First-principles data

Ta2NbW2Mo2 (Amm2); r2SCAN meta-GGA; average nearest-neighbor distance around Nb (CN = 8): 2.802 angstrom
Ca2Pd4ZnGe3 (P-4m2, tetragonal), In_{Pd} center (site 1 of 3), substitution level 1/16; r2SCAN+SOC (remark: doubtful: it includes the strain energy of another functional's geometry); substitutional energy: 1.0 eV
SeS (P212121), Br substituting for S (site 2 of 2), 1 in 16; DFT-LDA (remark: doubtful: it includes the strain energy of another functional's geometry); substitutional energy: 0.4 eV
ZrRu3C (R-3m); DFT (PBEsol); calculated bandgap: 0.0 eV
Y3Sc4N7 (Immm, orthorhombic), V_{Y}^× center (site 2 of 2), 28-atom host supercell; r2SCAN meta-GGA (remark: doubtful: the moment doesn't fit the electron count, so bands are partly filled on this k-mesh); cell spin magnetic moment: 2.354 μ_B; maximum atom-resolved spin moment: 0.477 μ_B
Ba2CuSn3 (Fmmm, orthorhombic), V_{Cu}^× center, 24-atom host supercell; r2SCAN meta-GGA; avg. 1NN radial relaxation around the defect (+ outward, − inward): -0.033 angstrom; maximum host-atom displacement: 0.048 angstrom
(110)-oriented ordered W0.625Mo0.375 surface (P4/mmm, tetragonal), 11.1-Å-thick slab; WC (remark: doubtful: it includes the strain energy of another functional's geometry); surface energy per unit area: 3.5 J/m2
Ag8Sn3 (C2/m, monoclinic); HISS; near-Fermi-level density of states (DOS, window half-width ≈ 0.4 eV): 0.252 states/eV per atom
FeNiGa6 (Pmn2_1, orthorhombic); SCAN+rVV10 (remark: doubtful: it includes the strain energy of another functional's geometry); mixing energy relative to NiGa3 and FeGa3 in the P42/mnm structure: -8.719 meV per atom
BaSiP2O8 (C2/m, monoclinic), Sb_{P} center, substitution level 1/8; DFT (PBEsol) (remark: doubtful: the cell isn't fully relaxed); substitutional energy: 5.6 eV
BaAu2AlSn (P4/nmm, tetragonal), V_{Sn}^× center, 30-atom cell, chemical potentials of the pure elements; vdW-DF2 (remark: doubtful: it includes the strain energy of another functional's geometry); ΔEf: -0.4 eV
ordered CaSe0.8Te0.2 (I4/m, tetragonal), V_{Ca}^× center (next to 4 Se and 2 Te), 30-atom host supercell; HSE06 hybrid DFT; calculated maximum gap around the Fermi energy: 2.882 eV; calculated occupied-unoccupied gap: 0.000 eV